First-principles data

With HSE06, we obtain for zinc aluminate spinel (under uniaxial strain of +1% in the [110] direction, other dimensions fixed) an electron band mass of 0.36 mₑ.

With r2SCAN, we obtain for tetragonal ordered Mg$_{0.4}$Cd$_{0.2}$Zn$_{0.4}$Se (No. 119) an electron band mass of 0.16 mₑ.